Calculated properties

Q: What does r2SCAN+D3(BJ) give for MgV2O2F8 [#12]?
A: The E_f is -3.11 eV atom⁻¹.

Task: estimate the PET-OMat-S (machine-learned potential) result for Rb2InBiBr6 [Fm-3m].
Answer: E_f -1.27 eV atom⁻¹

Task: estimate the PBEsol result for NbAuMg [#194].
Answer: E_f -0.11 eV atom⁻¹

Q: What does PBEsol give for ScCrFe2C [#123]?
A: The E_f is -0.13 eV atom⁻¹.

Task: estimate the PBEsol result for RhRu6 [#166].
Answer: E_f 0.09 eV atom⁻¹

Q: What does r²SCAN give for Ti6IrCu [#139]?
A: The E_f is -0.32 eV atom⁻¹.

Task: estimate the PET-OMat-S (machine-learned potential) result for AuBi [#194].
Answer: E_f -0.04 eV atom⁻¹

Q: What does HSE06+D3(BJ) give for Hf2Ta2S5Se3 [#156] (remark: doubtful: it includes the strain energy of another functional's geometry)?
A: The E_f is -1.36 eV atom⁻¹.